Calculated properties

Q: What does LAK on r2SCAN geometries give for InP (F-43m) with Bi on 1.56% of the P sites (3.1×10²⁰ cm⁻³) (periodic array of neutral dopants, at the undoped r2SCAN+rVV10 lattice, no spin-orbit coupling) (remark: the same calculation in HSE06 missed its lab check)?
A: The computed energy gap change due to doping, between the band edges of host character is -0.105 eV.

Task: estimate the r2SCAN+rVV10 result for the reaction O-Hf(NEt2)3* + H2O + H2O → O-Hf(NEt2)2(OH)* + HNEt2 + H2O (co-reactant's ligand exchange; following O-H* + Hf(NEt2)4 → O-Hf(NEt2)3* + HNEt2; the grafted Hf is bonded to one O and one OH of the surface) on SiO2(101) surface (α-cristobalite) bearing 4.9 OH/nm² as single silanols (1.63 nm² simulation cell) (remark: this method missed its lab check on barriers; a barrierless path may exist; a higher saddle may lie on the way; a lower path may exist; other bonds change too).
Answer: Ea,rev (from adsorbed products) 1.32 eV and overall reaction barrier, maximum energy rise from any state to a subsequent state, including product desorption 0.69 eV

Q: What does DFT (PBEsol) give for the band of the Ge-H stretch of GeH bonded to three Ge (one mode per cell) at the reacting site before the step Ge-H* + HfCl4 → Ge-Cl* + HfHCl3 on Ge(100)-(2×1), with one H on each dimer atom (1.3 nm² cell) (remark: not checked against measurements)?
A: The infrared intensity I⊥ (per cell, field perpendicular to the surface plane) is 22 km/mol.

Q: What does RPBE give for Cu-for-Ni substitution at the Σ7 (321)[-111] STGB of CsCl-type NiAl (1 solute atom per 0.92 nm²) (remark: not checked against measurements)?
A: The solute-induced change in the work of separation per solute atom in the Rice-Wang model, lowest-energy site on either fracture surface (negative = embrittling) is -0.19 eV.

Task: estimate the rev-vdW-DF2 result for the elementary step CCHCHCCCO* + * → CCHCHCC* + CO* on Rh(211) (remark: this method missed its lab check).
Answer: transition-state energy relative to the adsorbed reactant 0.27 eV

Task: estimate the r2SCAN meta-GGA result for an O atom (bonded to 1 In and 2 Ga; 3.37 Å from the defect) at an O vacancy (charge 0; the missing O was bonded to 1 In and 2 Ga; nearest metals Ga at 1.6 Å, Ga at 1.6 Å, In at 2.1 Å, Zn at 3.2 Å and In at 3.2 Å) in amorphous In-Ga-Zn oxide (In:Ga:Zn = 2:1:1) (remark: such values missed their lab check; a learned potential made the glass; the sign means little, as η is near 1).
Answer: ¹⁷O NMR quadrupolar coupling parameter C_Q 5.00 MHz and ηQ 0.96

Task: estimate the DFT (PBEsol) result for wurtzite Al0.67Sc0.33N containing 2.08 at.% yttrium relative to total cations (zero external stress, random alloy modelled by one Al31Sc16YN48 SQS).
Answer: static dielectric tensor component ε11 = ε22 at constant strain (3 ∥ c) 10.15 and low-frequency dielectric constant for E ∥ c, clamped cell 14.14

Task: estimate the ωB97X-D3(BJ) result for gaseous Os(OH)2 (name: dihydroxoosmium) (remark: a ground state's spin is unsure).
Answer: Hirshfeld atomic charge of Os 0.21 e, Hirshfeld q(OH) per ligand -0.10 e, spin population (Hirshfeld) of the osmium atom 1.83 and sum of the O and H Hirshfeld spin populations in each hydroxo ligand 0.08

Q: What does harmonic transition-state theory on r2SCAN+rVV10//rev-vdW-DF2 give for the reaction HI* + Cl* → HCl* + I* on Ru(0001) (remark: the same calculation in rev-vdW-DF2 missed its lab check on barriers)?
A: The log10 of the backward rate constant in site⁻¹ s⁻¹ at 300 °C and unit coverages is 8.4.

Task: estimate the rev-vdW-DF2 result for the formation of MoO2(NH2)* and Cl* from MoO2(NH2)Cl* on the Mo/N-terminated β-Mo2N(001) slab (remark: this method puts whole depositions too far uphill).
Answer: reaction energy with each species adsorbed separately 0.45 eV

Q: What does HSE06 hybrid DFT give for a stack of HfO2/nitrided SiO2 on Si(001) (interface 1, the upper (001) face of Si against SiO2) (remark: one small model of the interface; this method missed its lab check)?
A: The VBO, Si relative to a-SiO2, Ev(Si) − Ev(a-SiO2) is 3.77 eV and the conduction band offset (CBO) of amorphous SiO2 relative to Si, positive if the amorphous SiO2 CBM is higher is 2.58 eV.

Q: What does transition-state theory on r2SCAN-D4//PBE0-D3(BJ) give for the gas-phase reaction SiMe3(NHiPr) → SiMe3(NH2) + propene (remark: not checked against measurements)?
A: The decadic logarithm of k∞ in s⁻¹ at a temperature of 200 °C is -17.8, the decadic logarithm of k∞ in s⁻¹ at a temperature of 300 °C is -12.4 and the decadic logarithm of k∞ in s⁻¹ at a temperature of 400 °C is -8.6.

Q: What does r2SCAN+rVV10 give for tetramethylethylenediamine adsorbed on bare Cu(111) (coverage 0.67 × 10¹⁴ cm⁻², molecular state)?
A: The adsorbate net charge from Bader analysis is 0.07 e and the adsorption-induced work function change is -1.31 eV.

Q: What does r2SCAN meta-GGA give for Al substituting for Zr adjacent to a H interstitial (Al_Zr–H_i) in monoclinic ZrO2 (charge state 0) (remark: such values missed their lab check)?
A: The O 1s EB(defective) − EB(pristine) in the initial-state picture for an atom 1.2 Å from the defect centre is 1.15 eV, the O 1s EB(defective) − EB(pristine) in the initial-state picture for an atom 1.6 Å from the defect centre is -0.21 eV, the O 1s EB(defective) − EB(pristine) in the initial-state picture for an atom 2.2 Å from the defect centre is -0.29 eV, the O 1s EB(defective) − EB(pristine) in the initial-state picture for an atom 2.3 Å from the defect centre is -0.21 eV, the O 1s EB(defective) − EB(pristine) in the initial-state picture for an atom 2.7 Å from the defect centre is -0.29 eV and the O 1s EB(defective) − EB(pristine) in the initial-state picture for an atom 2.8 Å from the defect centre is -0.59 eV.

Q: What does r2SCAN+rVV10 give for AlCl3 adsorbed on bare Si(100), with buckled dimers (p(2×2)) (coverage 0.85 per nm², intact)?
A: The d_min(Al_ads-Si_surf) is 2.40 angstrom, the d_min(Cl_ads-Si_surf) is 2.32 angstrom and the maximum adsorption-induced Al–Cl bond length change is 0.270 angstrom.

Task: estimate the ωB97M-V//ωB97X-D3(BJ) result for gaseous FeBr2(CO)2 (name: dibromodicarbonyliron).
Answer: triplet–quintet electronic energy gap, E(triplet) − E(quintet) 0.47 eV

Task: estimate the optB88-vdW//rev-vdW-DF2 result for the reaction (Cp)* → CHCHCHCHCH* on Ni/Si-terminated NiSi(111) (remark: the same calculation in rev-vdW-DF2 missed its lab check).
Answer: transition-state energy relative to the adsorbed reactant 1.65 eV

Q: What does B2GP-PLYP-D3(BJ)//ωB97X-D3(BJ) give for the gas-phase dissociative ionization e⁻ + HfCl4(thf) → HfCl4⁺ + THF + 2 e⁻ (thf: tetrahydrofuran) (remark: not checked against measurements)?
A: The thermodynamic threshold (T = 0 K) is 12.48 eV.

Q: What does r2SCAN meta-GGA give for H_i in a-In-Ga-Zn-O (In:Ga:Zn = 1:2:1) (171-atom cell, configuration 1, Fermi energy at the conduction band edge, ½H2 reference) (remark: a learned potential made the glass; the activation energy is too high, to judge by measurements)?
A: The E_form,min + E_mig (long-range), charge +1 is 0.38 eV.

Q: What does PBE0-D3(BJ) give for gaseous Ga(NMe2)2(OH)?
A: The μ is 1.76 D, the E(HOMO) is -5.92 eV, the computed frontier orbital energy gap is 5.45 eV, the ZPE is 465.8 kJ mol⁻¹, the S°_298 is 462 J/(mol K) and the harmonic frequency of the mode with the highest IR intensity is 2972 1/cm.

Task: estimate the HSE06 hybrid DFT result for a vacancy of Ge next to a vacancy of Si in zinc-blende SiGe (F-43m) (an ordered alloy, charge -3, spin 1/2, about C1 symmetry, nucleus: Si with 3 Ge at 2.41 to 2.51 Å, 5.55 Å from the atom with the most spin) (remark: sensitive to the k-mesh).
Answer: site spin magnetisation (Voronoi-cell integration) -0.026 electrons, Ns↑ − Ns↓ in the atom's PAW sphere -0.006 electrons, p-orbital spin population in the atom's PAW sphere -0.007 electrons and d-orbital spin population in the atom's PAW sphere 0.001 electrons

Q: What does DFT-LDA give for the P21/c monoclinic phase of HfO2 with Ce dopants occupying 6.25% of cation sites (zero external stress, random alloy modelled by one Hf30Ce2O64 SQS) (remark: not checked against measurements)?
A: The mean electronic dielectric constant is 5.14.

Task: estimate the DD-PBE0 on HSE06 geometries result for a H interstitial adjacent to an O interstitial (H_i–O_i) in β-Si3N4 (P63/m) (charge 0, spin 1/2, about C1 symmetry, nucleus: Si with 4 N at 1.71 to 1.75 Å, 2.94 Å from the atom with the most spin) (remark: this charge is never the stable one; the isotropic part lacks core polarization).
Answer: ²⁹Si isotropic hf coupling (Axx + Ayy + Azz)/3 9.20 MHz and ²⁹Si anisotropic HFCC A_aniso (A∥ = A_iso + 2A_aniso) -0.79 MHz

Task: estimate the r2SCAN+rVV10 result for polar o-HfO2 co-doped with cation-site La (12.5%) and anion-site F (6.25%) (zero external stress, random alloy modelled by one Hf28La4O60F4 SQS).
Answer: average QTAIM atomic charge of La 2.16 e, average QTAIM atomic charge of Hf 2.73 e, average QTAIM atomic charge of O -1.36 e and average QTAIM atomic charge of F -0.81 e

Task: estimate the HSE06 on r2SCAN geometries result for an O atom (bonded to 2 In and 1 Ga; to 2 In, 1 Ga and 1 Zn without the defect; 3.50 Å from the defect) at interstitial H (charge -1; as a hydroxyl; nearest metals Ga at 2.4 Å, Ga at 2.5 Å, In at 2.6 Å, Ga at 2.7 Å and In at 2.9 Å) in a-InGaZnO (In:Ga:Zn = 1:4:1) (remark: such values missed their lab check; a learned potential made the glass; metals trap two of the electrons, and in HSE06 such forms are almost never as stable as charge +1; includes a lasting rearrangement of the glass).
Answer: ¹⁷O NMR quadrupolar coupling parameter C_Q 6.33 MHz

Task: estimate the LAK on r2SCAN geometries result for an O atom (bonded to 1 Ga and 3 Zn; 2.51 Å from the defect) at interstitial H (charge -1; as H on metal; nearest metals Zn at 1.6 Å, Zn at 1.9 Å, In at 2.5 Å, Zn at 2.7 Å and In at 2.8 Å) in InGaZnO4 quenched into the amorphous state at 3 K ps⁻¹ (remark: such values missed their lab check; a learned potential made the glass; usually not the lowest form at this charge; includes a lasting rearrangement of the glass).
Answer: ¹⁷O NMR quadrupolar coupling parameter C_Q 1.97 MHz

Task: estimate the r2SCAN meta-GGA result for interstitial F at the coincidence interface of C54 TiSi2(001) with Si-terminated 3C-SiC(111) (most stable interstitial site, one solute atom per 0.59 nm², matched at 3:7 surface cells, rotated by 10.7°, SiC strained by 1.6% and 1%, with a the shortest axis and c the longest) (remark: not checked against measurements; an idealized interface, with no sites tried inside the SiC).
Answer: energy change on segregation from an interstitial site in bulk TiSi2 (negative if energetically favourable) -2.19 eV

Task: estimate the HSE06 on r2SCAN+rVV10 geometries result for boron-doped Hf0.5Zr0.5O2, monoclinic P21/c polymorph, 12.5% cation-site substitution, 3.12% of O sites vacant as compensation (zero external stress, random alloy modelled by one Hf14Zr14B4O62 SQS) (remark: not checked against measurements).
Answer: total energy relative to the ferroelectric orthorhombic phase (Pca21) -79.3 meV per formula unit

Task: estimate the r2SCAN molecular dynamics result for one impact of a neutral 5 eV Ar atom on graphite(0001) slab (incidence angle 45° from the surface normal, impact parameters 1.42 and 0.43 Å to two top-layer C atoms, slab at 0 K) (remark: not checked against measurements; one trajectory, not a mean).
Answer: polar emission angle of reflected argon, measured from the target normal 59 ° and angular deflection of the scattered argon from its initial direction 76 °

Q: What does r2SCAN-D4//ωB97X-D3(BJ) give for gaseous ZrF4(OH2) (name: aquatetrafluorozirconium) (remark: not checked against measurements)?
A: The vertical ionisation energy (VIE) is 12.54 eV, the EA_vert is 0.16 eV, the adiabatic electron affinity (optimised anion fragmented but still loosely held together) is 0.36 eV and the vertical photodetachment energy of the anion (loosely associated fragments) is 2.34 eV.

Q: What does LC-ωPBE-D3(BJ)/SMD//B3LYP-D4 give for OH⁻-mediated Ge–Ge scission of Ge(SiH3)2(OH)-GeH3 (a cluster representing SiGe) in aqueous medium (associative pathway, 3 additional explicit waters, etchant concentration 1 mol/L) (remark: this method missed its lab check)?
A: The Gibbs free energy of the reactant complex relative to the separated reactants at 25 °C is 12.3 kJ mol⁻¹, the Gibbs free energy of the first transition state (Ge-O bond formation and H transfer) relative to the separated reactants at 25 °C is 36.5 kJ mol⁻¹, the Gibbs free energy of the first intermediate (adduct) relative to the separated reactants at 25 °C is 34.6 kJ mol⁻¹, the G_rel of the second TS (Ge–Ge bond rupture, 25 °C, zero at the isolated reactants) is 110.8 kJ mol⁻¹, the G_rel of intermediate 2 after bond scission and attachment of a new group to the center (25 °C, reference: separated reactants) is 77.1 kJ mol⁻¹ and the Gibbs free energy of TS3 (H transfer) relative to the separated reactants at 25 °C is 93.9 kJ mol⁻¹.

Q: What does DFT (PBEsol) give for a perovskite cell of 8 BaTiO3 units with 4 of its barium atoms replaced by calcium (1 SQS, SG Pmm2, stress = 0, pseudocubic a ≤ b ≤ c) (remark: not checked against measurements; the perovskite cell's tilts and polarity may come from its cation order; the cell is polar, so this may be a frozen ferroelectric's response; includes local shifts around the defects)?
A: The ionic polarization calculated from formal charges is 40.2 μC cm⁻².